First-principles data

formula	space group	functional	result
intermetallic Mg$_3$Rh$_2$CuIn$_3$	P-62m, #189	r2SCAN	mean Bader charge (Mg) 1.58 e; mean Bader charge (Rh) -1.70 e; mean Bader charge (Cu) -0.71 e; mean Bader charge (In) -0.20 e
CaMnAmTiO$_6$	Pc, #7	r2SCAN+U	mean Bader charge (Ca) 1.60 e; mean Bader charge (Mn) 1.84 e; mean Bader charge (Am) 2.10 e; mean Bader charge (Ti) 2.35 e; mean Bader charge (O) -1.31 e
intermetallic Ti$_6$CoIn$_2$	P-62m, #189	r2SCAN	mean Bader charge (Ti) 0.92 e; mean Bader charge (Co) -2.41 e; mean Bader charge (In) -1.56 e
Sc5Fe2Ag	I4/mcm	r2SCAN	mean Bader charge (Sc) 1.29 e; mean Bader charge (Fe) -2.11 e; mean Bader charge (Ag) -2.22 e
lanthanum iridium silicide (La$_3$Ir$_4$Si$_4$)	Immm, #71	r2SCAN	mean Bader charge (La) 1.59 e; mean Bader charge (Ir) -1.54 e; mean Bader charge (Si) 0.35 e
Sr3Rh8B6	Fmmm	r2SCAN	mean Bader charge (Sr) 1.36 e; mean Bader charge (Rh) -0.43 e; mean Bader charge (B) -0.11 e
intermetallic VMoRh	P4/nmm, #129	r2SCAN	mean Bader charge (V) 1.02 e; mean Bader charge (Mo) -0.18 e; mean Bader charge (Rh) -0.84 e
C$_{17}$H$_{15}$CuNO$_4$	P-1, #2	r2SCAN+rVV10	mean Bader charge (N) -1.32 e; mean Bader charge (H) 0.06 e; mean Bader charge (Cu) 1.19 e; mean Bader charge (C) 0.24 e; mean Bader charge (O) -1.22 e
LaTaON2	P21/c	r2SCAN	mean Bader charge (La) 2.03 e; mean Bader charge (Ta) 2.71 e; mean Bader charge (O) -1.37 e; mean Bader charge (N) -1.69 e
intermetallic La$_2$RhIrIn$_4$	Amm2, #38	r2SCAN	mean Bader charge (La) 1.41 e; mean Bader charge (Rh) -1.20 e; mean Bader charge (Ir) -1.56 e; mean Bader charge (In) -0.01 e
Fe$_3$TiSn$_2$(PO$_4$)$_6$	R3, #146	r2SCAN+U	mean Bader charge (Fe) 2.06 e; mean Bader charge (Ti) 2.52 e; mean Bader charge (Sn) 1.79 e; mean Bader charge (P) 3.90 e; mean Bader charge (O) -1.49 e
intermetallic Ni$_6$RhPd	P4/mmm, #123	r2SCAN	mean Bader charge (Ni) 0.12 e; mean Bader charge (Rh) -0.32 e; mean Bader charge (Pd) -0.40 e
intermetallic CaLaBi	I4/mmm, #139	r2SCAN+rVV10	mean Bader charge (Ca) 1.37 e; mean Bader charge (La) 0.53 e; mean Bader charge (Bi) -1.90 e
intermetallic VIrPd$_2$	Ama2, #40	r2SCAN	mean Bader charge (V) 1.34 e; mean Bader charge (Ir) -0.61 e; mean Bader charge (Pd) -0.36 e
Pu(OH)$_2$Cl	P2$_1$/m, #11	r2SCAN+U	mean Bader charge (Pu) 2.20 e; mean Bader charge (O) -1.29 e; mean Bader charge (H) 0.58 e; mean Bader charge (Cl) -0.77 e
intermetallic V$_8$MoRu$_2$	C2/m, #12	r2SCAN	mean Bader charge (V) 0.49 e; mean Bader charge (Mo) -0.88 e; mean Bader charge (Ru) -1.51 e
intermetallic ZnIn$_3$Sn	P2$_1$/c, #14	r2SCAN	mean Bader charge (Zn) -0.13 e; mean Bader charge (In) 0.11 e; mean Bader charge (Sn) -0.18 e
barium hafnium nitride (Ba$_5$Hf$_2$N$_6$)	P-1, #2	r2SCAN	mean Bader charge (Ba) 1.34 e; mean Bader charge (Hf) 2.15 e; mean Bader charge (N) -1.83 e
intermetallic Sr$_2$Ag$_3$Ga$_2$	Cmcm, #63	r2SCAN	mean Bader charge (Sr) 1.37 e; mean Bader charge (Ag) -0.76 e; mean Bader charge (Ga) -0.23 e
lithium lanthanum tantalum oxide (Li$_2$LaTa$_2$O$_7$)	I4/mmm, #139	r2SCAN	mean Bader charge (Li) 0.91 e; mean Bader charge (La) 2.13 e; mean Bader charge (Ta) 2.83 e; mean Bader charge (O) -1.37 e
lanthanum iron carbide (La$_3$FeC$_4$)	C2/m, #12	r2SCAN	mean Bader charge (La) 1.45 e; mean Bader charge (Fe) -0.12 e; mean Bader charge (C) -1.06 e
Ag2CoV2S6	C2/m	r2SCAN	mean Bader charge (Ag) 0.39 e; mean Bader charge (Co) 0.80 e; mean Bader charge (V) 1.56 e; mean Bader charge (S) -0.78 e
Ta2Nb3Mo	Cmmm	r2SCAN	mean Bader charge (Ta) -0.08 e; mean Bader charge (Nb) 0.26 e; mean Bader charge (Mo) -0.61 e
La3Sb2Se	Fddd	r2SCAN+rVV10	mean Bader charge (La) 1.59 e; mean Bader charge (Sb) -1.66 e; mean Bader charge (Se) -1.44 e
intermetallic Y$_5$ScAl$_6$	Immm, #71	r2SCAN	mean Bader charge (Y) 1.32 e; mean Bader charge (Sc) 1.32 e; mean Bader charge (Al) -1.32 e
Zn$_2$AsPO$_7$	Cm, #8	r2SCAN	mean Bader charge (Zn) 1.45 e; mean Bader charge (As) 2.90 e; mean Bader charge (P) 3.89 e; mean Bader charge (O) -1.39 e
tantalum nickel boride (Ta$_2$NiB$_2$)	P4/mbm, #127	r2SCAN	mean Bader charge (Ta) 1.42 e; mean Bader charge (Ni) -0.43 e; mean Bader charge (B) -1.20 e
Ti$_5$Si$_3$C	P6$_3$/mcm, #193	r2SCAN	mean Bader charge (Ti) 1.33 e; mean Bader charge (Si) -1.63 e; mean Bader charge (C) -1.77 e
Li$_2$FeSiO$_4$	Pnma, #62	r2SCAN+U	mean Bader charge (Li) 0.90 e; mean Bader charge (Fe) 1.42 e; mean Bader charge (Si) 3.31 e; mean Bader charge (O) -1.63 e
NaGdTiO4	P4/nmm	r2SCAN	mean Bader charge (Na) 0.89 e; mean Bader charge (Gd) 2.15 e; mean Bader charge (Ti) 2.28 e; mean Bader charge (O) -1.33 e
bismuth tin telluride (BiSn$_4$Te$_5$)	I4/m, #87	r2SCAN+rVV10	mean Bader charge (Bi) 0.54 e; mean Bader charge (Sn) 0.66 e; mean Bader charge (Te) -0.63 e
calcium cobalt silicide (Ca$_2$Co$_5$Si$_4$)	Fmmm, #69	r2SCAN	mean Bader charge (Ca) 1.40 e; mean Bader charge (Co) -0.68 e; mean Bader charge (Si) 0.15 e